Computed values

PW91 gives W2MoO9 (Cmmm) (+0.75% shear strain between [100] and [010]) a strain energy Es of 0.682 meV per atom and a stress in shear of 2.069 GPa.

DFT (LDA) gives LaNdH6 (R-3m, No. 166) (+1.5% biaxial strain in the (0001) plane) a volume per atom of 10 Å3/atom.

DFT-r2SCAN predicts that FeMn2CSn (P4/mmm, No. 123) (at 2 GPa) has a magnetic moment per atom of 1.8 μB/atom.

As measured, unstrained CuCl (F-43m) has a band gap of 3.4 eV. GFN1-xTB (tight binding) gives gamma-CuCl (+1.5% biaxial strain in the (110) plane) a calculated direct band gap of 1.733 eV.

DFT-r2SCAN predicts that PdCrO2 (C2/m, No. 12) has a magnetic moment per atom of 0.0 μB/atom.

DFT-PBE gives LaGdV2O6 (P4/mmm) (remark: not the ground state; doubtful: a reported test of magnetic order or of stability may not show what is said of it) a magnetic moment per atom of 0.9 μB/atom.

MACE-MPA-0 (machine-learned potential) gives Pb2ZrSnS6 (Cm, No. 8) (remark: doubtful: it relaxed to a cell whose proportions differ from the given one's by over 8%) an E_f of -0.7 eV atom⁻¹.

MACE-MPA-0 (machine-learned potential) predicts that Zn4SnSiO8 (I-4, No. 82) has a c44 of 46.58 GPa, a Voigt-Reuss-Hill Poisson ratio ν_VRH of 0.361, a polycrystalline longitudinal sound velocity of 5.601 km/s, a transverse acoustic velocity vT in polycrystalline form of 2.612 km/s and a Debye temperature from elastic constants of 373.4 K.

DFT-PBE gives GeSi2N4 (P21/m, No. 11) (+3% shear strain between [010] and [100]) a hole effective mass (harmonic mean over directions) of 1.148 mₑ, a strain energy Es of 2.587 meV per atom and a stress in shear of 2.447 GPa.

DFT-PBEsol gives SrMg3 (P63/mmc, No. 194) (+0.75% biaxial strain in the (0001) plane) a density of states within about 0.2 eV of the Fermi energy of 0.705 states/eV per atom and a mean biaxial stress (tension positive) of 0.366 GPa.

PET-OMAD-S (machine-learned potential) gives In2GaP2Sb (P3m1) a lowest zone-centre optic mode frequency (negative when imaginary) of 24.03 cm⁻¹.

DFT-PBE gives Sn3HfZr2O9 (Cmmm, No. 65) a hole effective mass (harmonic mean over directions) of 0.415 mₑ.